We ran HSE06 on r²SCAN geometries on a Ga atom (bonded to 4 O; to 5 O without the defect; 2.24 Å from the defect) at an O vacancy (charge +2; the missing O was bonded to 2 Ga and 2 Zn; nearest metals Zn at 2.1 Å, Ga at 2.2 Å, Ga at 2.5 Å, Zn at 2.6 Å and Zn at 3.1 Å) in a-GaZnO (Ga:Zn = 1:2) (remark: such values missed their lab check; a learned potential made the glass; includes a lasting rearrangement of the glass) and found that its nuclear quadrupole coupling constant C_Q of ⁷¹Ga is 22.6 MHz.

When a Ga atom (bonded to 4 O; 3.39 Å from the defect) at interstitial H (charge -1; as H on metal; nearest metals Ga at 1.5 Å, Ga at 2.7 Å, Ga at 2.8 Å, Ga at 3.2 Å and Zn at 3.4 Å) in amorphous Ga-Zn oxide (Ga:Zn = 5:1) is calculated with HSE06 on r²SCAN geometries (remark: such values missed their lab check; a learned potential made the glass; usually not the lowest form at this charge), the nuclear quadrupole coupling constant C_Q of ⁷¹Ga is 16.5 MHz.

When a Ga atom (bonded to 4 O at 1.81 to 1.87 Å) in amorphous Ga2O3 (defect-free, quenched sample 7) is calculated with DFT (r2SCAN) (remark: such values missed their lab check; a learned potential made the glass), the nuclear quadrupole coupling constant C_Q of ⁷¹Ga is 9.6 MHz and the electric field gradient asymmetry parameter is 0.69.

We ran DFT (r2SCAN) on a Ga atom (bonded to 5 O at 1.88 to 2.06 Å) in a-InGaO (In:Ga = 1:2) (quenched structure 7, no defects) (remark: such values missed their lab check; a learned potential made the glass) and found that its nuclear quadrupole coupling constant C_Q of ⁷¹Ga is 15.6 MHz and its electric field gradient asymmetry parameter is 0.56.

When a Ga atom (with a share of the trapped electrons; neighbours O at 1.87, 1.90 and 1.93 Å; nearest metal Zn at 2.69 Å; 1.65 Å from the defect) at an O vacancy (charge 0; the missing O was bonded to 1 In, 1 Ga and 1 Zn; nearest metals Ga at 1.7 Å, Zn at 1.7 Å, In at 2.2 Å, In at 3.0 Å and Zn at 3.3 Å) in amorphous indium gallium zinc oxide with an atomic ratio of In:Ga:Zn = 2:1:3 is calculated with LAK on r²SCAN geometries (remark: such values missed their lab check; a learned potential made the glass), the nuclear quadrupole coupling constant C_Q of ⁷¹Ga is -17.7 MHz and the electric field gradient asymmetry parameter is 0.79.

We ran DFT (r2SCAN) on a Ga atom (neighbours O at 1.86, 1.92 and 2.05 Å; H at 1.71 Å; nearest metal Ga at 2.58 Å; 1.43 Å from the defect) at an O vacancy holding one H (charge -1; as H on metal; the missing O was bonded to 2 Ga and 1 Zn; nearest metals Ga at 1.4 Å, Ga at 1.6 Å, Zn at 1.7 Å, Zn at 3.2 Å and Zn at 3.3 Å) in a-GaZnO (Ga:Zn = 1:5) (remark: such values missed their lab check; a learned potential made the glass; it may ionize in a larger cell; metals trap two of the electrons, and in HSE06 such forms are almost never as stable as charge +1) and found that its nuclear quadrupole coupling constant C_Q of ⁷¹Ga is 9.1 MHz and its electric field gradient asymmetry parameter is 0.86.

We ran LAK on r²SCAN geometries on a Ga atom (with a share of the trapped electrons; neighbours O at 1.91, 1.93 and 1.97 Å; nearest metal Zn at 2.42 Å; 3.77 Å from the defect) at interstitial H (charge -1; as a hydroxyl; nearest metals Zn at 2.5 Å, In at 2.6 Å, In at 2.7 Å, In at 2.7 Å and In at 2.7 Å) in melt-quenched amorphous InGaZnO₄ (quench rate 3 K/ps) (remark: such values missed their lab check; a learned potential made the glass; metals trap two of the electrons, and in HSE06 such forms are almost never as stable as charge +1; includes a lasting rearrangement of the glass) and found that its nuclear quadrupole coupling constant C_Q of ⁷¹Ga is -25.3 MHz and its electric field gradient asymmetry parameter is 0.62.

We ran DFT (r2SCAN) on a Ga atom (bonded to 5 O; 2.85 Å from the defect) at an O vacancy holding two H (charge +2; as one H on metal and a hydroxyl; the missing O was bonded to 2 Ga and 1 Zn; nearest metals Ga at 1.8 Å, Zn at 1.9 Å, Ga at 2.8 Å, Ga at 3.2 Å and In at 3.5 Å) in amorphous indium gallium zinc oxide with an atomic ratio of In:Ga:Zn = 10:1:1 (remark: such values missed their lab check; a learned potential made the glass) and found that its nuclear quadrupole coupling constant C_Q of ⁷¹Ga is 23.6 MHz and its electric field gradient asymmetry parameter is 0.16.

We ran LAK on r²SCAN geometries on a Ga atom (bonded to 4 O; 2.85 Å from the defect) at interstitial H (charge -1; as a hydroxyl; nearest metals Ga at 2.4 Å, Ga at 2.4 Å, Ga at 2.6 Å, Ga at 2.9 Å and Ga at 3.0 Å) in a-GaZnO (Ga:Zn = 2:1) (remark: such values missed their lab check; a learned potential made the glass; metals trap two of the electrons; includes a lasting rearrangement of the glass) and found that its nuclear quadrupole coupling constant C_Q of ⁷¹Ga is 18.0 MHz.

We ran LAK on r²SCAN geometries on a Ga atom (bonded to 4 O; 3.45 Å from the defect) at an O vacancy (charge 0; the missing O was bonded to 2 In and 2 Ga; nearest metals Ga at 1.7 Å, In at 2.3 Å, Ga at 2.4 Å, In at 2.5 Å and Ga at 3.5 Å) in a-InGaO (In:Ga = 3:1) (remark: such values missed their lab check; a learned potential made the glass; the structure isn't a minimum in HSE06; it may ionize in a larger cell) and found that its nuclear quadrupole coupling constant C_Q of ⁷¹Ga is 13.4 MHz.

We ran LAK on r²SCAN geometries on a Ga atom (bonded to 4 O; 2.38 Å from the defect) at interstitial H (charge +1; as a hydroxyl; nearest metals Ga at 2.4 Å, Ga at 2.8 Å, Ga at 2.8 Å, Zn at 2.8 Å and Ga at 2.9 Å) in amorphous In-Ga-Zn oxide (In:Ga:Zn = 1:2:1) (remark: such values missed their lab check; a learned potential made the glass; includes a lasting rearrangement of the glass) and found that its nuclear quadrupole coupling constant C_Q of ⁷¹Ga is -18.7 MHz.

When a Ga atom (bonded to 4 O; 3.12 Å from the defect) at interstitial H (charge +1; as a hydroxyl; nearest metals Ga at 2.5 Å, Ga at 2.5 Å, Ga at 2.8 Å, Ga at 2.8 Å and In at 3.0 Å) in amorphous indium gallium zinc oxide with an atomic ratio of In:Ga:Zn = 1:4:1 is calculated with DFT (r2SCAN) (remark: such values missed their lab check; a learned potential made the glass), the nuclear quadrupole coupling constant C_Q of ⁷¹Ga is 4.9 MHz and the electric field gradient asymmetry parameter is 0.33.

When a Ga atom (bonded to 4 O at 1.81 to 1.88 Å) (the lower in coupling of 2 such) in amorphous Ga-Zn oxide (Ga:Zn = 1:1) (defect-free, quenched sample 5) is calculated with DFT (r2SCAN) (remark: such values missed their lab check; a learned potential made the glass), the nuclear quadrupole coupling constant C_Q of ⁷¹Ga is -9.3 MHz and the electric field gradient asymmetry parameter is 0.33.

We ran DFT (r2SCAN) on a Ga atom (bonded to 5 O at 1.87 to 2.11 Å) in a-InGaO (In:Ga = 1:5) (quenched structure 5, no defects) (remark: such values missed their lab check; a learned potential made the glass; the sign means little, as η is near 1) and found that its nuclear quadrupole coupling constant C_Q of ⁷¹Ga is 14.1 MHz and its electric field gradient asymmetry parameter is 0.95.

When a Ga atom (bonded to 4 O; 1.60 Å from the defect) at an O vacancy (charge +2; the missing O was bonded to 2 Ga and 1 Zn; nearest metals Ga at 1.6 Å, Ga at 2.0 Å, Zn at 2.4 Å, Ga at 3.3 Å and Zn at 3.3 Å) in amorphous indium gallium zinc oxide with an atomic ratio of In:Ga:Zn = 1:3:6 is calculated with DFT (r2SCAN) (remark: such values missed their lab check; a learned potential made the glass; includes a lasting rearrangement of the glass; the sign means little, as η is near 1), the nuclear quadrupole coupling constant C_Q of ⁷¹Ga is -13.9 MHz and the electric field gradient asymmetry parameter is 0.99.

We ran LAK on r²SCAN geometries on a Ga atom (with a share of the trapped electrons; neighbours O at 1.88, 1.93 and 2.02 Å; nearest metal Zn at 2.65 Å; 1.6 Å from the defect) at an O vacancy (charge 0; the missing O was bonded to 1 In, 1 Ga and 1 Zn; nearest metals Zn at 1.6 Å, Ga at 1.6 Å, In at 2.2 Å, Ga at 3.2 Å and Ga at 3.7 Å) in amorphous indium gallium zinc oxide with an atomic ratio of In:Ga:Zn = 3:2:1 (remark: such values missed their lab check; a learned potential made the glass) and found that its nuclear quadrupole coupling constant C_Q of ⁷¹Ga is 18.4 MHz and its electric field gradient asymmetry parameter is 0.75.

When a Ga atom (bonded to 4 O at 1.82 to 1.88 Å) in amorphous In-Ga-Zn oxide (In:Ga:Zn = 5:1:3) (defect-free, quenched sample 5) is calculated with HSE06 on r²SCAN geometries (remark: such values missed their lab check; a learned potential made the glass), the nuclear quadrupole coupling constant C_Q of ⁷¹Ga is -9.6 MHz.

We ran DFT (r2SCAN) on a Ga atom (bonded to 4 O; 3.09 Å from the defect) at interstitial H (charge -1; as a hydroxyl; nearest metals In at 2.6 Å, In at 2.6 Å, In at 2.6 Å, Ga at 2.7 Å and Zn at 2.9 Å) in amorphous indium gallium zinc oxide with an atomic ratio of In:Ga:Zn = 5:1:6 (remark: such values missed their lab check; a learned potential made the glass; it may ionize in a larger cell; metals trap two of the electrons, and in HSE06 such forms are almost never as stable as charge +1; includes a lasting rearrangement of the glass; the sign means little, as η is near 1) and found that its nuclear quadrupole coupling constant C_Q of ⁷¹Ga is 22.5 MHz and its electric field gradient asymmetry parameter is 0.93.

We ran LAK on r²SCAN geometries on a Ga atom (bonded to 4 O; 3.52 Å from the defect) at an O vacancy holding one H (charge +1; as H on metal; the missing O was bonded to 1 Ga and 2 Zn; nearest metals Ga at 1.9 Å, Zn at 1.9 Å, Zn at 2.5 Å, Ga at 3.3 Å and Zn at 3.4 Å) in amorphous indium gallium zinc oxide with an atomic ratio of In:Ga:Zn = 1:1:2 (remark: such values missed their lab check; a learned potential made the glass) and found that its nuclear quadrupole coupling constant C_Q of ⁷¹Ga is -20.7 MHz.

When a Ga atom (bonded to 5 O; 3.75 Å from the defect) at interstitial H (charge -1; as H on metal; nearest metals Zn at 1.7 Å, Ga at 2.0 Å, In at 2.2 Å, In at 2.3 Å and Zn at 2.9 Å) in amorphous indium gallium zinc oxide with an atomic ratio of In:Ga:Zn = 2:3:1 is calculated with LAK on r²SCAN geometries (remark: such values missed their lab check; a learned potential made the glass; usually not the lowest form at this charge), the nuclear quadrupole coupling constant C_Q of ⁷¹Ga is 10.6 MHz.

We ran HSE06 on r²SCAN geometries on a Ga atom (bonded to 5 O at 1.81 to 2.35 Å) in amorphous indium gallium zinc oxide with an atomic ratio of In:Ga:Zn = 1:3:2 (quenched structure 6, no defects) (remark: such values missed their lab check; a learned potential made the glass; the sign means little, as η is near 1) and found that its nuclear quadrupole coupling constant C_Q of ⁷¹Ga is -20.1 MHz.

When a Ga atom (bonded to 4 O; 3.70 Å from the defect) at interstitial H (charge -1; as H on metal; nearest metals Zn at 1.6 Å, In at 2.3 Å, In at 2.6 Å, Zn at 3.7 Å and Ga at 3.7 Å) in amorphous indium gallium zinc oxide with an atomic ratio of In:Ga:Zn = 3:1:1 is calculated with DFT (r2SCAN) (remark: such values missed their lab check; a learned potential made the glass; usually not the lowest form at this charge; includes a lasting rearrangement of the glass), the nuclear quadrupole coupling constant C_Q of ⁷¹Ga is -8.6 MHz and the electric field gradient asymmetry parameter is 0.67.